Compound & Space group & System & Functional & Binding energy Eb of one inserted C atom [eV] & Volume occupied by a single inserted C atom [Å^3] & M_tot(host cell + one C atom) − M_tot(host cell) [μ_B] \\
\hline
hcp Ni & P63/mmc & interstitial C & DFT-r2SCAN & -0.77 & 7.3 & -2.56 \\
L12 Ni3Ge & Pm-3m & interstitial C & DFT-PBEsol & -0.97 & 8.7 & 0.00 \\